Simulation summary

amorphous In-Ga-Zn oxide (In:Ga:Zn = 5:1:6), O atom (bonded to 2 In and 2 Zn at 1.96 to 2.12 Å), defect-free, quenched sample 3
functional: r2SCAN with semicore states
remark: such values missed their lab check; a learned potential made the glass
quadrupole coupling C_Q of ¹⁷O: 3.33 MHz

amorphous oxide with a metal composition of In:Ga:Zn = 4:2:3, O atom (bonded to 1 In and 3 Zn; 2.89 Å from the defect) at an O vacancy holding two H (charge +2; as one H on metal and a hydroxyl; the missing O was bonded to 3 In and 1 Zn; nearest metals In at 2.0 Å, Zn at 2.1 Å, In at 2.3 Å, In at 2.7 Å and Ga at 3.1 Å)
functional: DFT (r2SCAN)
remark: such values missed their lab check; a learned potential made the glass
quadrupole coupling C_Q of ¹⁷O: 2.20 MHz
field-gradient asymmetry η: 0.66

amorphous In-Ga-Zn oxide (In:Ga:Zn = 2:1:1), O atom (bonded to 2 In, 1 Ga and 1 Zn; 3.68 Å from the defect) at an O vacancy holding one H (charge +1; as H on metal; the missing O was bonded to 1 In, 1 Ga and 2 Zn; nearest metals In at 1.9 Å, Zn at 2.0 Å, Zn at 2.1 Å, Ga at 2.2 Å and Ga at 3.6 Å)
functional: HSE06 on r2SCAN geometries
remark: such values missed their lab check; a learned potential made the glass
quadrupole coupling C_Q of ¹⁷O: -0.51 MHz

amorphous oxide with a metal composition of In:Ga:Zn = 3:1:1, O atom (bonded to 3 In; 3.45 Å from the defect) at an O vacancy (charge +2; the missing O was bonded to 3 In and 1 Ga; nearest metals Ga at 2.1 Å, In at 2.5 Å, In at 2.5 Å, In at 2.7 Å and In at 3.3 Å)
functional: DFT (r2SCAN)
remark: such values missed their lab check; a learned potential made the glass
quadrupole coupling C_Q of ¹⁷O: 4.25 MHz
field-gradient asymmetry η: 0.18

a-InGaO (In:Ga = 2:1), O atom (bonded to 2 In and 2 Ga at 1.88 to 2.38 Å), defect-free, quenched sample 1
functional: HSE06 on r2SCAN geometries
remark: such values missed their lab check; a learned potential made the glass
quadrupole coupling C_Q of ¹⁷O: -2.11 MHz

amorphous In-Zn oxide (In:Zn = 1:1), O atom (bonded to 1 In and 3 Zn; 3.73 Å from the defect) at interstitial H (charge -1; as H on metal; nearest metals Zn at 1.8 Å, In at 1.9 Å, Zn at 2.0 Å, Zn at 3.0 Å and In at 3.1 Å)
functional: LAK on r2SCAN geometries
remark: such values missed their lab check; a learned potential made the glass; it may ionize in a larger cell; usually not the lowest form at this charge; the sign means little, as η is near 1
quadrupole coupling C_Q of ¹⁷O: -2.12 MHz

InGaZnO4 (amorphous, quench rate = 3 K/ps), O atom (bonded to 1 In, 1 Ga and 2 Zn; to 1 Ga and 2 Zn without the defect; 3.85 Å from the defect) at an O vacancy (charge +2; the missing O was bonded to 3 Ga; nearest metals Ga at 1.7 Å, Ga at 2.1 Å, Ga at 2.7 Å, Ga at 2.7 Å and In at 3.3 Å)
functional: HSE06 on r2SCAN geometries
remark: such values missed their lab check; a learned potential made the glass; includes a lasting rearrangement of the glass
quadrupole coupling C_Q of ¹⁷O: 2.85 MHz

amorphous oxide with a metal composition of In:Ga:Zn = 1:3:6, O atom (bonded to 1 Ga and 3 Zn at 1.88 to 2.05 Å), defect-free, quenched sample 2
functional: LAK on r2SCAN geometries
remark: such values missed their lab check; a learned potential made the glass
quadrupole coupling C_Q of ¹⁷O: 2.83 MHz

amorphous oxide with a metal composition of In:Ga:Zn = 3:2:1, O atom (bonded to 3 In; 2.87 Å from the defect) at an O vacancy (charge 0; the missing O was bonded to 2 In and 1 Ga; nearest metals In at 1.7 Å, In at 1.8 Å, Ga at 2.4 Å, In at 3.0 Å and Ga at 3.4 Å)
functional: DFT (r2SCAN)
remark: such values missed their lab check; a learned potential made the glass
quadrupole coupling C_Q of ¹⁷O: 4.61 MHz
field-gradient asymmetry η: 0.32

a-InGaO (In:Ga = 1:1), O atom (neighbours Ga at 1.87 Å (which has 5 O), Ga at 1.89 Å (5 O), In at 2.07 Å (5 O); 3.64 Å from the defect) at an O vacancy (charge +2; the missing O was bonded to 3 In; nearest metals In at 1.9 Å, In at 2.3 Å, In at 2.4 Å, In at 3.1 Å and Ga at 3.2 Å)
functional: LAK on r2SCAN geometries
remark: such values missed their lab check; a learned potential made the glass
quadrupole coupling C_Q of ¹⁷O: 3.83 MHz
field-gradient asymmetry η: 0.34

amorphous In-Ga-Zn oxide (In:Ga:Zn = 1:2:1), O atom (bonded to 1 In and 2 Ga at 1.85 to 2.10 Å) (the lower in coupling of 2 such), defect-free, quenched sample 2
functional: r2SCAN with semicore states
remark: such values missed their lab check; a learned potential made the glass
quadrupole coupling C_Q of ¹⁷O: 4.33 MHz

amorphous oxide with a metal composition of In:Ga:Zn = 2:1:2, O atom (bonded to 2 In and 1 Zn; 2.84 Å from the defect) at an O vacancy (charge 0; the missing O was bonded to 3 In and 1 Ga; nearest metals Ga at 1.8 Å, In at 2.0 Å, In at 2.4 Å, In at 2.5 Å and Ga at 3.5 Å)
functional: DFT (r2SCAN)
remark: such values missed their lab check; a learned potential made the glass
quadrupole coupling C_Q of ¹⁷O: 5.94 MHz
field-gradient asymmetry η: 0.39

a-In2O3, O atom (bonded to 4 In; 3.49 Å from the defect) (the lower in coupling of 2 such) at interstitial H (charge +1; as a hydroxyl; nearest metals In at 2.4 Å, In at 2.4 Å, In at 2.8 Å, In at 2.9 Å and In at 3.3 Å)
functional: HSE06 on r2SCAN geometries
remark: such values missed their lab check; a learned potential made the glass; the sign means little, as η is near 1
quadrupole coupling C_Q of ¹⁷O: -2.45 MHz

amorphous oxide with a metal composition of In:Ga:Zn = 1:1:4, O atom (bonded to 3 In and 1 Ga; 3.94 Å from the defect) at interstitial H (charge +1; as a hydroxyl; nearest metals Ga at 2.5 Å, Zn at 2.5 Å, Zn at 2.6 Å, Zn at 2.7 Å and In at 2.8 Å)
functional: DFT (r2SCAN)
remark: such values missed their lab check; a learned potential made the glass
quadrupole coupling C_Q of ¹⁷O: 2.11 MHz
field-gradient asymmetry η: 0.64

a-InZnO (In:Zn = 1:5), O atom (bonded to 3 Zn; 2.86 Å from the defect) at an O vacancy holding one H (charge +1; as H on metal; the missing O was bonded to 4 Zn; nearest metals Zn at 2.0 Å, Zn at 2.1 Å, Zn at 2.2 Å, Zn at 2.6 Å and Zn at 3.6 Å)
functional: DFT (r2SCAN)
remark: such values missed their lab check; a learned potential made the glass; includes a lasting rearrangement of the glass
quadrupole coupling C_Q of ¹⁷O: 2.90 MHz
field-gradient asymmetry η: 0.43

a-InGaO (In:Ga = 3:1), O atom (bonded to 4 In; 3.80 Å from the defect) at interstitial H (charge +1; as a hydroxyl; nearest metals In at 2.7 Å, In at 2.8 Å, In at 2.8 Å, Ga at 3.0 Å and In at 3.2 Å)
functional: HSE06 on r2SCAN geometries
remark: such values missed their lab check; a learned potential made the glass; includes a lasting rearrangement of the glass
quadrupole coupling C_Q of ¹⁷O: 2.35 MHz

a-InZnO (In:Zn = 2:1), O atom (bonded to 4 In; 3.49 Å from the defect) at an O vacancy holding two H (charge +2; as one H on metal and a hydroxyl; the missing O was bonded to 4 In; nearest metals In at 2.1 Å, In at 2.2 Å, In at 2.7 Å, In at 3.1 Å and In at 3.5 Å)
functional: HSE06 on r2SCAN geometries
remark: such values missed their lab check; a learned potential made the glass
quadrupole coupling C_Q of ¹⁷O: -2.35 MHz

a-Ga2O3, O atom (bonded to 3 Ga; 2.62 Å from the defect) at an O vacancy (charge +2; the missing O was bonded to 3 Ga; nearest metals Ga at 1.9 Å, Ga at 2.1 Å, Ga at 2.3 Å, Ga at 3.0 Å and Ga at 3.1 Å)
functional: LAK on r2SCAN geometries
remark: such values missed their lab check; a learned potential made the glass; includes a lasting rearrangement of the glass
quadrupole coupling C_Q of ¹⁷O: 5.58 MHz

amorphous In-Ga-Zn oxide (In:Ga:Zn = 1:1:2), O atom (bonded to 1 In, 1 Ga and 2 Zn; 3.04 Å from the defect) at an O vacancy (charge +2; the missing O was bonded to 1 In and 2 Ga; nearest metals In at 2.2 Å, Ga at 3.0 Å, Ga at 3.0 Å, Zn at 3.1 Å and Ga at 3.4 Å)
functional: LAK on r2SCAN geometries
remark: such values missed their lab check; a learned potential made the glass
quadrupole coupling C_Q of ¹⁷O: 3.37 MHz

amorphous oxide with a metal composition of In:Ga:Zn = 2:2:1, O atom (bonded to 2 Ga and 1 Zn; 2.88 Å from the defect) at interstitial H (charge -1; as H on metal; nearest metals Zn at 1.6 Å, In at 2.0 Å, In at 3.3 Å, Ga at 3.4 Å and In at 3.6 Å)
functional: LAK on r2SCAN geometries
remark: such values missed their lab check; a learned potential made the glass; usually not the lowest form at this charge; includes a lasting rearrangement of the glass; the sign means little, as η is near 1
quadrupole coupling C_Q of ¹⁷O: 4.66 MHz

amorphous oxide with a metal composition of In:Ga:Zn = 1:3:2, O atom (bonded to 1 In, 1 Ga and 1 Zn at 1.83 to 2.13 Å), defect-free, quenched sample 7
functional: HSE06 on r2SCAN geometries
remark: such values missed their lab check; a learned potential made the glass
quadrupole coupling C_Q of ¹⁷O: 4.98 MHz

amorphous oxide with a metal composition of In:Ga:Zn = 3:1:2, O atom (bonded to 2 In and 1 Ga; 2.90 Å from the defect) at an O vacancy holding one H (charge +1; as H on metal; the missing O was bonded to 1 In, 1 Ga and 2 Zn; nearest metals Ga at 1.7 Å, In at 2.2 Å, Zn at 2.9 Å, Zn at 3.0 Å and Zn at 3.0 Å)
functional: HSE06 on r2SCAN geometries
remark: such values missed their lab check; a learned potential made the glass; includes a lasting rearrangement of the glass
quadrupole coupling C_Q of ¹⁷O: 5.89 MHz

amorphous In-Ga-Zn oxide (In:Ga:Zn = 10:1:1), O atom (bonded to 3 In; 3.66 Å from the defect) at interstitial H (charge -1; as a hydroxyl; nearest metals In at 2.5 Å, In at 2.6 Å, In at 2.8 Å, In at 2.8 Å and Zn at 3.4 Å)
functional: HSE06 on r2SCAN geometries
remark: such values missed their lab check; a learned potential made the glass; it may ionize in a larger cell; metals trap two of the electrons, and in HSE06 such forms are almost never as stable as charge +1
quadrupole coupling C_Q of ¹⁷O: 5.02 MHz

amorphous Ga-Zn oxide (Ga:Zn = 1:1), O atom (bonded to 2 Ga and 1 Zn; 3.47 Å from the defect) at an O vacancy (charge 0; the missing O was bonded to 2 Ga and 2 Zn; nearest metals Zn at 1.7 Å, Ga at 1.8 Å, Ga at 1.8 Å, Zn at 2.6 Å and Zn at 3.1 Å)
functional: LAK on r2SCAN geometries
remark: such values missed their lab check; a learned potential made the glass
quadrupole coupling C_Q of ¹⁷O: 5.63 MHz

amorphous oxide with a metal composition of In:Ga:Zn = 5:1:3, O atom (bonded to 1 In, 1 Ga and 1 Zn; to 1 In, 1 Ga and 2 Zn without the defect; 3.15 Å from the defect) at an O vacancy (charge +2; the missing O was bonded to 2 In and 2 Zn; nearest metals Zn at 2.3 Å, In at 2.6 Å, Zn at 2.8 Å, In at 2.8 Å and Ga at 3.1 Å)
functional: HSE06 on r2SCAN geometries
remark: such values missed their lab check; a learned potential made the glass; includes a lasting rearrangement of the glass
quadrupole coupling C_Q of ¹⁷O: 6.35 MHz

a-GaZnO (Ga:Zn = 1:5), O atom (bonded to 2 Ga and 1 Zn at 1.80 to 1.97 Å), defect-free, quenched sample 1
functional: r2SCAN with semicore states
remark: such values missed their lab check; a learned potential made the glass
quadrupole coupling C_Q of ¹⁷O: 5.51 MHz

a-InZnO (In:Zn = 1:2), O atom (bonded to 2 In and 2 Zn at 2.02 to 2.16 Å), defect-free, quenched sample 1
functional: r2SCAN with semicore states
remark: such values missed their lab check; a learned potential made the glass
quadrupole coupling C_Q of ¹⁷O: 1.74 MHz

amorphous oxide with a metal composition of In:Ga:Zn = 4:1:1, O atom (bonded to 2 In and 2 Zn; 3.13 Å from the defect) at an O vacancy (charge +2; the missing O was bonded to 3 In and 1 Zn; nearest metals In at 2.4 Å, In at 2.4 Å, In at 2.5 Å, Zn at 2.5 Å and Zn at 3.2 Å)
functional: HSE06 on r2SCAN geometries
remark: such values missed their lab check; a learned potential made the glass
quadrupole coupling C_Q of ¹⁷O: 2.74 MHz